Simulation summary

[r2SCAN+rVV10] HgIn4Te3 (space group P-3m1): density ρ = 6.29 g cm⁻³, E_hull (compound itself excluded from the hull) = 117 meV/atom, cohesive energy (E_coh) = 2.57 eV atom⁻¹, total density of states (TDOS) at EF = 0.25 per eV per atom
[r2SCAN meta-GGA] MnNb3O6 (space group C2/m): density ρ = 6.05 g cm⁻³, E_hull (compound itself excluded from the hull) = 28 meV/atom, cohesive energy (E_coh) = 6.48 eV atom⁻¹
[r2SCAN meta-GGA] perovskite CaO3Tc: density ρ = 5.33 g cm⁻³, E_hull (compound itself excluded from the hull) = -56 meV/atom, cohesive energy (E_coh) = 5.81 eV atom⁻¹
[r2SCAN+rVV10] Cs2Te3 (space group Cmc21): density ρ = 4.83 g cm⁻³, E_hull (compound itself excluded from the hull) = -15 meV/atom, cohesive energy (E_coh) = 2.74 eV atom⁻¹
[r2SCAN meta-GGA] AsNb15O64Sr24 (space group R3m): density ρ = 4.72 g cm⁻³, E_hull (compound itself excluded from the hull) = 60 meV/atom, cohesive energy (E_coh) = 6.22 eV atom⁻¹
[r2SCAN meta-GGA] TiNb31N32 (space group Pm-3m): density ρ = 8.19 g cm⁻³, E_hull (compound itself excluded from the hull) = 222 meV/atom, cohesive energy (E_coh) = 6.70 eV atom⁻¹, total density of states (TDOS) at EF = 0.48 per eV per atom
[r2SCAN+U+rVV10] Fe3GaLi4O8 (space group R-3m): density ρ = 4.54 g cm⁻³, E_hull (compound itself excluded from the hull) = 31 meV/atom
[r2SCAN meta-GGA] PbCuO2 (space group Imma): density ρ = 8.86 g cm⁻³, E_hull (compound itself excluded from the hull) = 37 meV/atom, cohesive energy (E_coh) = 4.05 eV atom⁻¹
[r2SCAN+U] FeMgNaO12S3 (space group R3c): density ρ = 2.82 g cm⁻³, E_hull (compound itself excluded from the hull) = -8 meV/atom
[r2SCAN meta-GGA] Ba2In5Mg3 (space group P-4m2): density ρ = 5.15 g cm⁻³, E_hull (compound itself excluded from the hull) = -3 meV/atom, cohesive energy (E_coh) = 2.58 eV atom⁻¹, total density of states (TDOS) at EF = 0.39 per eV per atom
[r2SCAN+rVV10] La2InTe (space group Cmcm): density ρ = 6.48 g cm⁻³, E_hull (compound itself excluded from the hull) = 9 meV/atom, cohesive energy (E_coh) = 4.65 eV atom⁻¹, total density of states (TDOS) at EF = 0.60 per eV per atom
[r2SCAN+U] AcO4V (space group I41/amd): density ρ = 5.79 g cm⁻³, E_hull (compound itself excluded from the hull) = -241 meV/atom